Computed values

Compound  Symmetry  Theory  Formation enthalpy [eV/atom]
AuHf₄S₈  #216  r²SCAN  -1.57
RaNiCm₂O₅  #71  r²SCAN+U  -2.90
V₂W₃Mo₄  #164  r²SCAN  -0.10
Na₃PaZr₂Se₆  #2  r²SCAN  -1.54
Pd₁₂Pt₃In  #123  r²SCAN  -0.14
MgPdCu4  F-43m  r²SCAN  -0.17
SrIrGa₂  #194  r²SCAN  -0.61
NdPt₂Ge₂  #139  r²SCAN  -0.91
Cs4CuGe2O7  P-1  r²SCAN+U  -1.79
MgGa₈Al₂  #65  r²SCAN  0.09
Hf₂Mo₃Al₄  #69  r²SCAN  -0.29
Er₂CoAl₃  #194  r²SCAN  -0.51
Na₃Pu₃SbSe₈  #166  r²SCAN+rVV10  -1.45
Ca₂Pd₄GaSi₃  #115  r²SCAN  -0.78
Sc₃CuAu₂  #123  r²SCAN  -0.66
ScNi₃Ga₂  #191  r²SCAN  -0.50
CrAu₇  #225  r²SCAN  -0.02
Rh4IrIn5  P4/mmm  r²SCAN  -0.45
ZrTeS  #186  r²SCAN+rVV10  -1.42
LiNp₄O₁₂  #2  r²SCAN+U  -2.87
CuBrCl  #8  r²SCAN+U+rVV10  -0.60
Fe₄ZnN  #15  r²SCAN  0.01
RhPd₂Sn₂  #36  r²SCAN  -0.47
La₂RuAl₃  #166  r²SCAN  -0.50